Computed values

Crystal & Symmetry & Case & Functional & Remark & Result \\
\hline
Ir4Sc2Mg2B & I4/mmm & - & LDA & - & electronic DOS in a window of about ±0.2 eV centered on the Fermi energy 0.273 states/eV per atom \\
Ni8Co3Fe & P-31m & (10-10) facet, 3.7 Å thick layer & HSE06 & doubtful: the cells may be in different spin or electronic states, so their differences needn't come from the stated change & electronic DOS in a window of about ±0.2 eV centered on the Fermi energy 0.219 states/eV per atom; spin polarization ratio near the Fermi energy 9.68 %; highest spin moment of any atom 3.316 μB \\
Sn4Ni2Pt & R-3m & (0001) facet, 8.9 Å thick layer & r2SCAN & - & electronic DOS in a window of about ±0.2 eV centered on the Fermi energy 0.507 states/eV per atom \\
CaAg2Ga2 & P4/nmm & (100) surface, 8.6 Å film & GAM & doubtful & electronic DOS in a window of about ±0.2 eV centered on the Fermi energy 0.549 states/eV per atom \\